Computed values

wurtzite AlN (space group P63mc, no. 186), interstitial O atom, charge -1, spin 1/2, about Cs symmetry, nucleus: Al with 5 N at 1.92 to 2.05 Å, 2.05 Å from the atom with the most spin by HSE06 (remark: this charge is never the stable one) => quadrupole coupling eQVzz/h of ²⁷Al 2.23 MHz, field-gradient asymmetry η 0.76, net spin on the atom (in its Voronoi cell) 0.018 electrons, net s spin on the atom (in its PAW sphere) -0.002 electrons, net p spin on the atom (in its PAW sphere) 0.006 electrons, net d spin on the atom (in its PAW sphere) 0.009 electrons
alpha-Al2O3, P atom occupying an Al lattice site, charge +1, spin 1/2, about C3 symmetry, nucleus: Al with 6 O at 1.84 to 1.96 Å, 3.17 Å from the atom with the most spin, mean of 3 alike by HSE06 (remark: this charge is never the stable one) => quadrupole coupling eQVzz/h of ²⁷Al 4.43 MHz, field-gradient asymmetry η 0.51, net spin on the atom (in its Voronoi cell) 0.002 electrons, net p spin on the atom (in its PAW sphere) 0.001 electrons